Computed values

formula  system  theory  remark  result
N-terminated rock-salt TaN(111) / Si-terminated fluorite CoSi2(111) junction  bottom layer named first, 13:9 surface-cell coincidence, residual strain ≤ 0.3%, close-packed rows at 14° to those of the preceding crystal  DFT (PBEsol)  the same calculation in r2SCAN missed its lab check; an idealized interface; a layer is distorted or partly rebuilt; this functional has a lower form; counted to the lower form of the bare face  interfacial work of adhesion between the TaN underlayer and the CoSi2 overlayer 0.92 J m⁻²
CsCl-type IrAl(110) / NaCl-type TaN(111) (7 atomic planes, N-terminated) / CsCl-type IrAl(110) junction  lowest layer named first, shared in-plane supercell holding 8:12:8 surface cells, peak strain 3.2%, angle between close-packed rows across the lower interface 7°, across the upper 7°  DFT (r2SCAN)  this method missed its lab check; an idealized interface; a layer is distorted or partly rebuilt; counted to the lower form of the bare face  interfacial work of adhesion between the TaN and the underlying IrAl 1.35 J m⁻²; work of adhesion at the upper TaN/IrAl interface 1.20 J m⁻²